1. tetragonal GeO2(110) on AlAs(110): r2SCAN+rVV10 work of separation 0.875 J/m², shortest distance across 1.81 Å, interface dipole 1.74 eV
2. MgO(100) on Sc2O2S(0001): r2SCAN+rVV10 work of separation 1.02 J/m², shortest distance across 2.09 Å, interface dipole -0.794 eV
3. Fm-3m RbF(100) on Pm-3m KZnF3(100): r2SCAN+rVV10 work of separation 1.40 J/m², shortest distance across 2.03 Å, interface dipole -2.33 eV
4. Ir(111) on Zn2PN3(100): r2SCAN+rVV10 (remark: this method failed a lab check: work of separation) work of separation 2.32 J/m²
5. CdTe(100) on MgSe2(100): r2SCAN+rVV10 work of separation 0.573 J/m², shortest distance across 2.77 Å, interface dipole -0.332 eV
6. LaOCl(001) on Pb2ZrTiO6(110) [perovskite (100)]: r2SCAN+rVV10 work of separation 0.621 J/m², shortest distance across 2.72 Å, interface dipole -0.490 eV
7. Si(100) on CaO(100): r2SCAN+rVV10 work of separation 0.843 J/m², shortest distance across 1.69 Å, interface dipole 2.66 eV
8. PbS(100) on Cu2ZnGeTe4(001): r2SCAN+rVV10 work of separation 0.614 J/m², shortest distance across 2.34 Å
9. hexagonal MoS2(0001) on V2O5(001): r2SCAN+rVV10 work of separation 0.213 J/m², shortest distance across 2.89 Å, interface dipole -1.63 eV
10. P63/mmc Os(0001) on Fm-3m Cu(111): r2SCAN+rVV10 work of separation 4.36 J/m², shortest distance across 2.46 Å, contact potential 0.384 eV
11. hexagonal MoS2(0001) on ZnGeO3(0001): r2SCAN+rVV10 work of separation 0.478 J/m², shortest distance across 2.69 Å, interface dipole -0.489 eV
12. K3Sb(10-10) on Ba4Ta2O9(0001), lattice match 2: r2SCAN+rVV10 work of separation 1.01 J/m², shortest distance across 2.53 Å, interface dipole 0.333 eV